[MACE-MPA-0 (machine-learned potential)] tetragonal TiHfSr2O6 [P4/mcc, No. 124]: atomic volume = 13 A^3/atom
[SCAN] cubic GeSn7 [P-43m, No. 215], -1.6% uniaxial strain along [110]: atomic volume = 33 A^3/atom
[DFT (PBE)] rhombohedral MoSiC2 [R3m, No. 160]: atomic volume = 12 A^3/atom
[DFT (PBEsol)] monoclinic TiHfN2 [C2/m, No. 12]: atomic volume = 10 A^3/atom
[PBE+U] Fe2GaO4 [Imma]: atomic volume = 11 A^3/atom
[MEAM (force field)] tetragonal Co11Ti5 [P4mm, No. 99], +1.6% biaxial strain in the (100) plane: atomic volume = 12 A^3/atom
[EAM (force field)] orthorhombic Al2PtTi [Pmc21, No. 26]: atomic volume = 16 A^3/atom
[PET-OMat-S (machine-learned potential)] CaZrNi4Ge4 [C2/m], +1% biaxial strain in the (100) plane: atomic volume = 16 A^3/atom